Calculated properties

In the lab, unstrained TiO2 (phase not stated) shows a refractive index of 2.9 (at 488 nm, 298 K). In the lab, unstrained TiO2 (rutile, P42/mnm) shows an electronic permittivity of 7.37 (weighted mean over directions). DFT-LDA predicts that TiO<sub>2</sub> (Pbcn) (on the lattice of GeO2) has a one-third of the trace of the high-frequency dielectric tensor of 7.484 and a directionally averaged long-wavelength refractive index of 2.736.
MACE-MPA-0 (machine-learned potential) gives SrPbSn2O6 (Amm2) (+3% uniaxial strain along [010], other dimensions held) a strain energy E<sub>s</sub> of 7.539 meV/atom and a uniaxial tensile stress (negative in compression) of 5.498 GPa.
DFT (PBE) predicts that ordered Mg<sub>0.5</sub>Zn<sub>0.5</sub>Sc<sub>2</sub>O<sub>4</sub> (F-43m) has a computed energy gap of 3.51 eV.
rev-vdW-DF2 gives AlB<sub>3</sub>N<sub>4</sub> (P-6m2) (at 6 GPa) an average volume per atom of 8.6 Å³ per atom.